{"compound": "Al(CH3)I2 adsorbed at the Al-terminated γ-TiAl(110) surface", "method": "rev-vdW-DF2", "remark": "this method missed its lab check on binding energies; some starts fell apart, so it may be short-lived", "harmonic free energy of adsorption at 10 Pa (200 °C) [eV]": -0.54, "harmonic free energy of adsorption at 10 Pa (300 °C) [eV]": -0.27, "harmonic free energy of adsorption at 10 Pa (400 °C) [eV]": 0.00}
{"compound": "bare TiN(100)", "system": "reaction Ru(tmm)(CO)3 → Ru(tmm)(CO)2* + CO* (Ru(tmm)(CO)3 = tricarbonyl(trimethylenemethane)ruthenium) at a full inhibitor layer of ethanol (bound by EtOH → C2H5O* + ½ H2; 6.7 per nm²), less one molecule per cell,, 1.78 nm² cell", "method": "r²SCAN+rVV10", "remark": "not checked against measurements", "transition-state energy (relative to the separated reactants) [eV]": 0.97, "activation barrier (from the adsorbed state) [eV]": 1.57, "shift of the transition-state energy by the inhibitor (inhibited less uninhibited surface, each at its best site) [eV]": 1.74, "reaction energy (from the separated reactants to the adsorbed products) [eV]": 0.80}
{"compound": "gaseous SeCl(NH2)", "system": "name: amidochloroselenium", "method": "CCSD(T)//ωB97X-D3(BJ)", "remark": "not checked against measurements", "vertical ionization energy [eV]": 9.14, "adiabatic ionization energy [eV]": 8.78, "adiabatic electron affinity (the anion is in loosely held pieces) [eV]": 1.76, "anion vertical detachment energy (the anion is in loosely held pieces) [eV]": 4.38}
{"compound": "rutile TiO2 with 2 B for Ti and 1 O vacancy in 12 formula units", "system": "lowest arrangement found, stress-free, space group P1, the ideal rutile cell's axes a ≤ b", "method": "DFT (LDA)", "remark": "the same calculation in PBEsol on the r2SCAN+rVV10 structure missed its lab check; the rutile cell is partly reconstructed; the rutile cell can't hold a distortion that may lower it", "optical permittivity along a": 6.20, "optical permittivity along b": 6.22, "optical permittivity along c": 6.81}
{"compound": "formation of SiH* and dmap* from SiHOCH(CH2N(CH3)2)(CH3)* on the Si-terminated (111) facet of NiSi2", "system": "dmap: 1-dimethylamino-2-propoxide", "method": "rev-vdW-DF2", "remark": "not checked against measurements", "reaction energy (each species adsorbed separately) [eV]": -0.40}
{"compound": "isolated Fe⁰–Nb⁰ atom pair", "system": "lowest electronic state found, relative to the separate atoms", "method": "scalar-relativistic MP2", "remark": "not checked against measurements", "interaction energy (0.3 Å apart) [eV]": 7081.4, "interaction energy (0.35 Å apart) [eV]": 4715.0, "interaction energy (0.4 Å apart) [eV]": 3283.0, "interaction energy (0.45 Å apart) [eV]": 2350.9, "interaction energy (0.5 Å apart) [eV]": 1715.8, "interaction energy (0.6 Å apart) [eV]": 964.4}
{"compound": "gas-phase reaction Ba(OiPr)2 → Ba(OH)(OiPr) + propene", "method": "PBE0-D3(BJ)", "remark": "not checked against measurements", "activation enthalpy at 298 K (one step) [kJ/mol]": 249.5, "activation entropy at 298 K and 1 bar (one step) [J/(mol K)]": 2}
{"compound": "gaseous Mo(CO)3(PH3)⁻", "system": "doublet, anion of: tricarbonyl(phosphine)molybdenum", "method": "ωB97X-D3(BJ)", "highest Hirshfeld spin population on one carbonyl ligand": 0.21, "Hirshfeld spin population on the phosphine ligand": 0.17}
{"compound": "the aqueous cleavage of the Si-Si bond of SiH2(OH)-Si(OH)3 (a cluster model of silicon) by HF2⁻", "system": "3 further explicit waters, etchant at 1 mol/L, associative path", "method": "ωB97M-V/C-PCM//B3LYP-D4", "remark": "this method missed its lab check; B3LYP-D4 and ωB97M-V disagree, so the saddle may be misplaced", "Gibbs energy barrier at 25 °C (largest rise from the reactants or any minimum reached first) [kJ/mol]": 73.3, "log10 of the Eyring rate per bond in s⁻¹ (25 °C, 1 mol/L of etchant)": -0.1}
{"compound": "clean (001) surface of C54-TiSi2", "system": "HfCl4 adsorbed on a full inhibitor layer of butylphosphonic acid (bound by BuPO3H2 → PC4H10O3* + H*; 3.8 per nm²), less one molecule per cell,, 1.57 nm² cell", "method": "r²SCAN+rVV10", "remark": "the slab has a lower form", "shortest distance from the molecule's Cl to the surface's Ti [Å]": 2.47, "shortest distance from the molecule's Hf to an inhibitor's O [Å]": 2.17, "height of the precursor's Hf above the undisturbed layer's top heavy atom [Å]": -4.0, "net Bader charge of the adsorbed molecule [e]": -0.13}
{"compound": "reaction chain-C6* → 2 CCC* on Al/Sc-terminated Al3Sc(111)", "system": "chain-C6: a chain of bare carbon atoms", "method": "RPBE//rev-vdW-DF2", "activation barrier from the adsorbed reactant [eV]": 1.54}
{"compound": "the reaction Mo((CH3)3CN)2(NH3)* → Mo((CH3)3CN)(NH3)* + (CH3)3CN* on Mo/N-terminated β-Mo2N(001)", "method": "rev-vdW-DF2", "remark": "this method missed its lab check; the program warned about an electronic state", "activation barrier from the adsorbed reactant [eV]": 1.37}
{"compound": "an interstitial N2 molecule in amorphous InGaZnO4 (cooled at 3 K/ps)", "system": "at a site beside a void where it rests at charge 0 as an N2 molecule, with N bonded to Zn at 2.18 Å, and N bonded to In at 2.42 Å, Fermi level at the conduction band minimum, against N2 gas", "method": "DD-PBE0", "remark": "a learned potential made the glass; not checked against measurements; without dispersion; one site in one model", "formation energy (charge 0) [eV]": 1.51}
{"compound": "Ru(C5H5)(CO)2Cl as a crystalline solid", "system": "molecular crystal, space group P21/c, 4 formula units per primitive cell", "method": "rev-vdW-DF2", "mean Ru-Cl bond length [Å]": 2.422, "mean Ru-C bond length [Å]": 2.144, "shortest intermolecular Cl-H contact [Å]": 2.59, "shortest intermolecular O-H contact [Å]": 2.40, "shortest intermolecular O-C contact [Å]": 3.12, "shortest intermolecular Ru-C contact [Å]": 4.38}
{"compound": "an isolated pair of neutral Ti and Hf atoms", "system": "lowest electronic state found, spin-unrestricted", "method": "scalar-relativistic r²SCAN", "net number of unpaired spins (0.3 Å apart)": 0.00, "net number of unpaired spins (0.35 Å apart)": 0.00, "net number of unpaired spins (0.4 Å apart)": 0.00, "net number of unpaired spins (0.45 Å apart)": 0.00, "net number of unpaired spins (0.5 Å apart)": 0.00, "net number of unpaired spins (0.6 Å apart)": 0.00}
{"compound": "amorphous 2:1:2 indium-gallium-zinc oxide", "system": "O atom (bonded to 1 In, 1 Ga and 1 Zn; 3.71 Å from the defect) at an O vacancy (charge 0; the missing O was bonded to 3 In; nearest metals In at 1.8 Å, In at 1.9 Å, In at 2.5 Å, In at 3.2 Å and Zn at 3.5 Å)", "method": "HSE06 on r²SCAN geometries", "remark": "such values missed their lab check; a learned potential made the glass", "quadrupole coupling C_Q of ¹⁷O [MHz]": 4.04}
{"compound": "O-site N in amorphous In-Zn mixed oxide ([In]:[Zn] = 5:1)", "system": "at an O site originally bonded to In at 2.09 Å, In at 2.14 Å, In at 2.19 Å, Fermi level at the conduction band minimum, against ½N2 and ½O2", "method": "DFT-r2SCAN", "remark": "a learned potential made the glass; not checked against measurements, and a related check on crystals missed; one site in one model", "formation energy (charge +1) [eV]": 4.52, "formation energy (charge -1) [eV]": 4.92}
{"compound": "F on O's site in amorphous Ga-Zn oxide (Ga:Zn = 1:2)", "system": "at an O site originally bonded to Ga at 1.85 Å, Zn at 1.97 Å, Zn at 2.02 Å, Zn at 2.12 Å", "method": "HISS", "remark": "a learned potential made the glass; not checked against measurements; one site in one model", "transition level below conduction band (+1/-1) [eV]": 0.10}
{"compound": "interstitially incorporated Rh in amorphous HfSiO4", "system": "charge 0, mean over cells", "method": "DFT-r2SCAN", "remark": "not checked against measurements; a learned potential made the glass; a lower path may be missing", "barrier to migrate 10 Å from its lowest site [eV]": 1.37}
{"compound": "amorphous InGaO_x (In/Ga = 3/1)", "system": "O atom (bonded to 2 In and 1 Ga at 1.83 to 2.11 Å) (the lower in coupling of 2 such), defect-free, quenched sample 2", "method": "DFT-r2SCAN", "remark": "such values missed their lab check; a learned potential made the glass", "quadrupole coupling C_Q of ¹⁷O [MHz]": 5.20, "field-gradient asymmetry η": 0.49}
{"compound": "first intermediate in the aqueous cleavage of the Si-O bond of SiF3-OSi(OH)3 (a cluster model of SiO2) by F⁻ with NH4⁺", "system": "3 further explicit waters, etchant at 1 mol/L, its parts already together, associative path; at this point: adduct", "method": "B3LYP-D4/C-PCM", "Si-O distance (bond to the leaving group) [Å]": 1.641}
{"compound": "germanium", "system": "interstitial carbon diffusion, path: the lowest for long-range travel, charge 0", "method": "DFT-r2SCAN", "remark": "this method missed its lab check", "migration barrier at a hydrostatic volume change of -1.5% [eV]": 0.584, "migration barrier at a hydrostatic volume change of +1.5% [eV]": 0.542, "migration barrier at -2% biaxial strain in the (001) plane in the most favourable orientation [eV]": 0.834, "migration barrier at +2% biaxial strain in the (001) plane in the most favourable orientation [eV]": 0.628, "migration barrier at -1% strain under uniaxial stress along [110] in the most favourable orientation [eV]": 0.661, "migration barrier at +1% strain under uniaxial stress along [110] in the most favourable orientation [eV]": 0.539}
{"compound": "amorphous 5:1:6 indium-gallium-zinc oxide", "system": "O atom (bonded to 1 In and 3 Zn; 3.89 Å from the defect) at interstitial H (charge +1; as a hydroxyl; nearest metals Zn at 2.3 Å, In at 2.4 Å, In at 2.5 Å, Zn at 2.6 Å and In at 3.0 Å)", "method": "LAK on r²SCAN geometries", "remark": "such values missed their lab check; a learned potential made the glass", "quadrupole coupling C_Q of ¹⁷O [MHz]": 1.90}
{"compound": "gas-phase dissociative electron attachment e⁻ + AlMe3 → AlMe2 + CH3⁻", "method": "PBE0-D3(BJ)//ωB97X-D3(BJ)", "remark": "not checked against measurements", "thermochemical threshold energy at 0 K [eV]": 3.45}